First-principles data

| Formula | Symmetry | Method | Lightness in the CIE L*a*b* color space | a* value | CIELAB yellow-blue coordinate b* | Colour coordinate C* (CIELAB) |
|---|---|---|---|---|---|---|
| YRhZn3 | P21/m | r2SCAN | 80 | 1 | 5 | 5 |
| La4SbP2Se | P2/m | r²SCAN+rVV10 | 62 | 1 | -3 | 3 |